{"compound": "ordered MgSe0.5Te0.5", "space_group": "P3m1", "method": "DFT-PBEsol", "volume per atom [Å3/atom]": 30}
{"compound": "CdGa4Sb4S", "space_group": "R3m", "method": "DFT-HSE06", "calculated direct gap Eg,dir [eV]": 0.732}
{"compound": "MgZr2O5", "space_group": "Cmcm", "method": "PET-MAD-S 1.6 (machine-learned potential)", "G_VRH [GPa]": 62.93, "E_Hill [GPa]": 165.8, "VRH Poisson's ratio": 0.317, "longitudinal wave speed cL in a polycrystal [km/s]": 7.289, "vt (polycrystal) [km/s]": 3.772, "Debye temperature derived from elastic moduli [K]": 528.5}
{"compound": "CoMo3", "space_group": "Immm", "system": "-0.5% uniaxial strain along [001]", "method": "DFT-PBEsol", "lowest optical-branch frequency at the BZ center (negative for an imaginary mode) [cm-1]": 123.9}
{"compound": "Cs2Be2PAs", "space_group": "P-6m2", "method": "PET-OMat-S (machine-learned potential)", "remark": "without LO-TO splitting", "maximum zone-center phonon frequency (no LO-TO splitting) [cm-1]": 525}
{"compound": "Mg2ScSn", "space_group": "P4/mmm", "system": "+2.4% isotropic strain within the (001) plane", "method": "CHGNet 0.3.0 (machine-learned potential)", "E_strained − E_unstrained [meV per atom]": 2.140, "half-trace of the in-plane stress tensor (compression negative) [GPa]": 0.761}
{"compound": "In2GaAl3Sb6", "space_group": "C222", "method": "DFT-PBEsol", "calculated energy band gap [eV]": 0.5}
{"compound": "Hg2GePbBi4", "space_group": "I-4", "method": "DFT-r2SCAN", "volume per atom [Å3/atom]": 38}